Computed values

At the r²SCAN level, VTi3C4 in Cmmm, orthorhombic shows a phonon energy ħω below which 50% of the resistivity ρ(77 K) arises of 22 meV.
According to PBEsol+SOC, Zn3Pt2NiY3 in P-62m, hexagonal has a phonon energy ħω below which 50% of the resistivity ρ(77 K) arises of 11 meV.